## monoclinic Ba2Sr2PdAu2 [C2/m]
r2SCAN results
resistivity times mean free path along worst axis: 39.1 ×10⁻¹⁶ Ω m²

## monoclinic C6H2KN3O7 [P2_1/m]
r2SCAN+rVV10 results
quadrupole coupling size (H): 0.191 MHz
highest NQR line (H): 0.144 MHz

## orthorhombic CaAcRhZn [Amm2]
r2SCAN results
states at Fermi level with spin-orbit coupling: 0.57 per eV per atom

## tetragonal ZrPdPt2 [P4/mmm]
r2SCAN results
colour CIELAB (L*): 83
colour CIELAB (a*): 1
colour CIELAB (b*): -1
colour CIELAB (C*): 1